Relaxed structures from a DFT study of the reaction SiH3Cl* → SiH3* + Cl* on Si-terminated PtSi(011) (axes b < a < c) precovered with 5.1 F per nm²

They can include metastable forms and reference structures, such as a clean host or a free molecule. Learned potentials proposed many of the starting structures, and made any amorphous part.

A slab (F8Pt48Si48), relaxed in rev-vdW-DF2 with the first 48 atoms held:
104
Lattice="13.2958 0 0 -5.9615 11.8844 0 0 0 25" pbc="T T F"
Si 6.135 1.099 6
Si 12.101 1.52 6
Si 1.321 4.07 6
Si 7.286 4.491 6
Si -3.494 7.041 6
Si 2.472 7.462 6
Si 4.988 10.012 6
Si -2.342 10.433 6
Pt 3.877 0.831 6.859
Pt 8.06 2.352 6.859
Pt -0.938 3.802 6.859
Pt 3.245 5.323 6.859
Pt 7.544 6.773 6.859
Pt -1.569 8.294 6.859
Pt 2.729 9.744 6.859
Pt 6.912 11.265 6.859
Pt 10.164 0.376 7.21
Pt 1.167 1.826 7.21
Pt 5.35 3.347 7.21
Pt 9.648 4.797 7.21
Pt 0.535 6.318 7.21
Pt 4.834 7.768 7.21
Pt -4.279 9.289 7.21
Pt 0.019 10.739 7.21
Si 7.906 0.108 8.069
Si 10.422 2.658 8.069
Si 3.091 3.079 8.069
Si 5.607 5.629 8.069
Si -1.723 6.051 8.069
Si 0.793 8.601 8.069
Si 6.758 9.022 8.069
Si -4.021 11.572 8.069
Si 4.608 0.151 9.099
Si 7.124 2.701 9.099
Si -0.206 3.122 9.099
Si 2.31 5.672 9.099
Si 8.275 6.093 9.099
Si -2.505 8.643 9.099
Si 3.461 9.065 9.099
Si 5.977 11.615 9.099
Pt 0.567 0.984 9.958
Pt 4.866 2.433 9.958
Pt 9.049 3.955 9.958
Pt 0.051 5.405 9.958
Pt 4.234 6.926 9.958
Pt 8.533 8.376 9.958
Pt -0.58 9.897 9.958
Pt 3.719 11.347 9.958
Pt 6.938 0.468 10.27
Pt 11.177 1.955 10.27
Pt 2.124 3.439 10.27
Pt 6.362 4.926 10.27
Pt -2.69 6.41 10.27
Pt 1.548 7.897 10.27
Pt 5.791 9.381 10.27
Pt -3.266 10.868 10.27
Si 2.851 1.295 11.078
Si 8.934 1.644 11.078
Si -1.963 4.266 11.079
Si 4.12 4.615 11.078
Si 6.519 7.238 11.078
Si -0.694 7.586 11.078
Si 1.704 10.209 11.079
Si 7.787 10.557 11.078
Si -0.455 1.205 12.29
Si 5.521 1.619 12.29
Si 8.026 4.175 12.29
Si 0.707 4.59 12.29
Si 3.212 7.147 12.29
Si 9.189 7.561 12.29
Si -1.602 10.118 12.29
Si 4.374 10.532 12.29
Pt 10.495 0.955 13.072
Pt 1.536 2.382 13.072
Pt 5.681 3.926 13.072
Pt 10.017 5.353 13.072
Pt 0.866 6.898 13.072
Pt 5.203 8.324 13.071
Pt -3.948 9.868 13.072
Pt 0.389 11.295 13.072
Pt 3.568 0.416 13.168
Pt 7.827 1.89 13.168
Pt -1.247 3.387 13.168
Pt 3.013 4.861 13.168
Pt 7.235 6.358 13.167
Pt -1.802 7.832 13.168
Pt 2.421 9.329 13.168
Pt 6.68 10.803 13.168
Si 1.301 0.143 14.105
Si 3.785 2.712 14.105
Si 9.782 3.114 14.106
Si -1.029 5.684 14.105
Si 4.968 6.085 14.105
Si 7.452 8.655 14.105
Si 0.154 9.056 14.106
Si 2.638 11.626 14.106
F 1.044 0.276 15.682
F 4.019 2.543 15.682
F 9.527 3.247 15.682
F -0.795 5.514 15.682
F 4.712 6.219 15.682
F 7.686 8.486 15.682
F -0.102 9.19 15.682
F 2.872 11.457 15.682
